First-principles data

With r2SCAN+U fit to orders, we obtain for Co4 Fe6 Ge1 O16 Zn1 (space group Cm) (transition: Curie) a mean-field estimate of the Curie point from J_ij fitted to spin-configuration energies of 332 K, a paramagnetic Curie temperature θ_p by total-energy mapping of magnetic orders of -184 K, a spin-wave bandwidth (total-energy mapping method) of 104 meV and a spin-wave stiffness D from energy mapping of 78 meV Å².